First-principles data

cubic TaKO3; DFT (LDA); ω_max(Γ) with LO-TO splitting 816 cm⁻¹
NaCl-type TmTe, valence configuration includes 4f; r2SCAN+rVV10 (remark: the same as without the splitting, since it is a metal in r²SCAN+rVV10); ω_max(Γ) with LO-TO splitting 134 cm⁻¹; vs measured: zone-centre LO phonon 146 cm⁻¹ (IR reflectivity)
hetaerolite (Mn2ZnO4); HSEsol; ω_max(Γ) with LO-TO splitting 755 cm⁻¹
wolframite-type MgWO4 in P2/c; revPBE; ω_max(Γ) with LO-TO splitting 875 cm⁻¹
powellite (MoCaO4); HSE06+D3; ω_max(Γ) with LO-TO splitting 954 cm⁻¹
NaCl-type LaS; revPBE (remark: the same as without the splitting, since it is a metal in revPBE); ω_max(Γ) with LO-TO splitting 244 cm⁻¹
1T-ZrSe2; DFT-HSE06; ω_max(Γ) with LO-TO splitting 268 cm⁻¹
wurtzite AlN in P63mc; DFT-PBEsol; ω_max(Γ) with LO-TO splitting 895 cm⁻¹; vs measured: zone-centre LO phonon 112.8 meV (wurtzite, A1 (Γ1))
xenotime HoPO4; DFT-r2SCAN; ω_max(Γ) with LO-TO splitting 1189 cm⁻¹
Td-WTe2; revPBE (remark: it relaxed far from the starting structure; the same as without the splitting, since it is a metal in revPBE); ω_max(Γ) with LO-TO splitting 232 cm⁻¹
AlNb2C MAX phase; r2SCAN+rVV10 (remark: the same as without the splitting, since it is a metal in r²SCAN+rVV10); ω_max(Γ) with LO-TO splitting 640 cm⁻¹
diamond cubic Sn; DFT (LDA) (remark: the same as without the splitting, since it has no polar mode); ω_max(Γ) with LO-TO splitting 185 cm⁻¹; vs measured: zone-centre LO phonon 6 THz (α, 90 K, inelastic neutron scattering)
chalcopyrite ZnGeP2 in I-42d; HSE06+D3; ω_max(Γ) with LO-TO splitting 430 cm⁻¹
NaI in Fm-3m; RPBE; ω_max(Γ) with LO-TO splitting 154 cm⁻¹; wavenumber of the LO mode at the zone centre 154 cm⁻¹; vs measured: zone-centre LO phonon 176 cm⁻¹ (NaCl type)
monoclinic MnBiO3 in C2/c; BLYP; ω_max(Γ) with LO-TO splitting 585 cm⁻¹
Ta4AlC3 in P63/mmc; vdW-DF3-opt2 (remark: the same as without the splitting, since it is a metal in vdW-DF3-opt2); ω_max(Γ) with LO-TO splitting 681 cm⁻¹
AlTi3C2 in P6_3/mmc; r2SCANh (remark: the same as without the splitting, since it is a metal in r²SCANh); ω_max(Γ) with LO-TO splitting 684 cm⁻¹
wulfenite (MoPbO4) in I4_1/a; r2SCAN, harmonic; ω_max(Γ) with LO-TO splitting 894 cm⁻¹
rutile SnO2; DFT-r2SCAN; ω_max(Γ) with LO-TO splitting 763 cm⁻¹
WCaO4 in I4_1/a; RPBE; ω_max(Γ) with LO-TO splitting 883 cm⁻¹
bismoclite (BiOCl); PBE0; ω_max(Γ) with LO-TO splitting 556 cm⁻¹
LiF in Fm-3m; DFT-PBE; ω_max(Γ) with LO-TO splitting 619 cm⁻¹; wavenumber of the LO mode at the zone centre 619 cm⁻¹; vs measured: zone-centre LO phonon 659 cm⁻¹ (NaCl type)
Nb2CAs MAX phase; DFT-r2SCAN (remark: the same as without the splitting, since it is a metal in r²SCAN); ω_max(Γ) with LO-TO splitting 597 cm⁻¹
galena (PbS); HSEsol; ω_max(Γ) with LO-TO splitting 227 cm⁻¹; wavenumber of the LO mode at the zone centre 227 cm⁻¹; vs measured: zone-centre LO phonon 212 cm⁻¹ (single crystal, 298 K, infrared reflectivity oscillator fit)